Simulation summary

DFT (r2SCAN) run on Ge2Si3 (Imm2, no. 44), +0.5% axial strain in the [001] direction finished: volume = 21.1 Å³/atom
PET-MAD-S 1.6 (machine-learned potential) run on In5GaP3As3 (Cm, no. 8) finished: volume = 26.1 Å³/atom
PBE+D3(BJ) run on Hg2SSe (P3m1, no. 156), (0001) in-plane biaxial strain of -2.4% finished: volume = 27.2 Å³/atom
DFT-PBEsol run on SnGeSeTe (Amm2), -2.25% biaxial strain in the (001) plane finished: volume = 25.1 Å³/atom